First-principles data

We ran optB86b-vdW on R$_{h}$^h-stacked bilayer WS$_{2}$ (AbA AbA) (at -2% biaxial strain, sites lettered from the bottom, anions in capitals) (remark: not checked against measurements; sensitive to the choice of valence shells) and found that its stacking energy relative to AbA BcB is 61.00 meV per unit cell and its interlayer spacing d (between the facing atomic planes) is 3.649 Å.